PBEsol+DMFT predicts that HfCrP (Pnma) has a largest local d moment surviving at long times in the paramagnet of 0.945 μB, a maximum short-time (τ = 0) d-shell moment of 2.154 μB and a mass enhancement factor of 1.965.